First-principles data

- Sr2MgAu3Al4 (P-4m2), neutral Al vacancy defect (site 2 of 3), 30-atom simulation cell, with respect to the elemental phases: HSE (remark: doubtful: it includes the strain energy of another functional's geometry) formation energy 1.53 eV
- Y5Sb3 (P63/mcm), neutral Y vacancy (8-fold site), 32-atom cell, Sb-rich: PET-OMAD-S (machine-learned potential) formation energy -0.17 eV
- Cs2TeCl4I2 (I4/m), neutral Te vacancy defect, 36-atom simulation cell, with respect to the elemental phases: GGA-PBEsol formation energy 3.42 eV
- Hf6ZrCN6 (R3m), neutral N vacancy defect (site 6 of 6), 42-atom simulation cell, with respect to the elemental phases: rev-vdW-DF2 (remark: doubtful: it includes the strain energy of another functional's geometry) formation energy 3.88 eV
- CaO4Cl2, neutral Ca vacancy in a sheet, 28-atom cell, from the pure elements: SevenNet-0+D3(BJ) (machine-learned potential) formation energy 7.16 eV
- LaZnSi (P63/mmc), neutral C interstitial, 36-atom cell, from the pure elements: HSE (remark: doubtful: it includes the strain energy of another functional's geometry) formation energy 1.52 eV
- Pd3AgCu2 (P4/mmm), neutral H interstitial, 24-atom cell, from the pure elements: HSE (remark: doubtful: it includes the strain energy of another functional's geometry) formation energy -0.24 eV
- ScTiCu4Al2 (P4/mmm), neutral Sc antisite on the Cu site, 32-atom simulation cell, with respect to the elemental phases: MACE-MPA-0 (machine-learned potential) formation energy 1.45 eV
- CrIr2 (P-62m), neutral Ir vacancy defect (12-fold site), supercell of 27 atoms, under chromium-rich conditions: r²SCAN formation energy 2.04 eV
- Rb2NaTlF6 (Fm-3m), neutral Tl-on-Rb antisite, 40-atom cell, from the pure elements: r2SCAN+D3(BJ) formation energy 2.43 eV
- V3Mo2 (R-3m), neutral vanadium antisite on the Mo site, supercell of 35 atoms, under molybdenum-rich conditions: GGA-PBEsol formation energy 0.51 eV
- Mo2S3Te (P2/m), neutral S interstitial, 24-atom cell, from the pure elements: HSE06+D3(BJ) (remark: doubtful: it includes the strain energy of another functional's geometry) formation energy 0.73 eV
- Cd3Hg2ZnTe6 (Pm), neutral Te interstitial, 24-atom cell, from the pure elements: HSE (remark: doubtful: it includes the strain energy of another functional's geometry) formation energy 1.89 eV
- HfRhAs (Pnma), neutral As vacancy defect, 24-atom simulation cell, with respect to the elemental phases: mBEEF (remark: doubtful: it includes the strain energy of another functional's geometry) formation energy 3.48 eV
- SrYAgSe3 (C2/m), neutral Ar interstitial, 36-atom simulation cell, with respect to the elemental phases: TM (remark: doubtful: it includes the strain energy of another functional's geometry) formation energy 1.56 eV
- Y2PdAuAl4 (Amm2), neutral Y antisite on the Pd site, 32-atom simulation cell, with respect to the elemental phases: r²SCAN formation energy 4.36 eV
- NaAlP2S6 (Fdd2), neutral Al-on-Na antisite, 40-atom cell, from the pure elements: TM (remark: doubtful: it includes the strain energy of another functional's geometry) formation energy 3.38 eV
- BaSnO3 (R-3), neutral O vacancy, 40-atom cell, from the pure elements: HSE (remark: doubtful: it includes the strain energy of another functional's geometry) formation energy 4.05 eV
- Sc6NiZn5 (Cmmm), neutral Sc vacancy defect (next to 1 Ni, 6 Sc and 7 Zn), 36-atom simulation cell, with respect to the elemental phases: HSE (remark: doubtful: it includes the strain energy of another functional's geometry) formation energy 2.26 eV
- Nb2CrMn (P4/mmm), neutral Mn vacancy, 32-atom cell, from the pure elements: vdW-DF-cx (remark: doubtful: it includes the strain energy of another functional's geometry) formation energy 2.45 eV
- V5Mo (P-3m1), neutral Mo vacancy defect, supercell of 36 atoms, under vanadium-rich conditions: MS1 (remark: doubtful: it includes the strain energy of another functional's geometry) formation energy 2.99 eV
- ordered Ba0.25Sr0.75ZrO3 (Pm), neutral O vacancy defect (site 1 of 8), 40-atom simulation cell, with respect to the elemental phases: r²SCAN formation energy 7.08 eV
- Sc5Ti3N8 (R-3m), neutral Ti antisite on the Sc site (site 3 of 3), 32-atom simulation cell, with respect to the elemental phases: BEEF-vdW (remark: doubtful: it includes the strain energy of another functional's geometry) formation energy 0.62 eV
- Sc2Pt4AlGe (Amm2), neutral Pt vacancy defect (next to 1 Al, 2 Ge, 4 Pt and 4 Sc), 24-atom simulation cell, with respect to the elemental phases: HSE (remark: doubtful: it includes the strain energy of another functional's geometry) formation energy 2.55 eV